GGA-PBEsol run on rhenium technetium boride ReTcB4 (#59), compare: mixture finished: PBEsol equilibrium volume = 8.92 Å^3/atom, formation energy calculated with the PBEsol functional = -0.477 eV atom⁻¹
r²SCAN run on sodium tin oxide Na2SnO2 (#19) finished: cell volume per atom = 16.3 Å^3/atom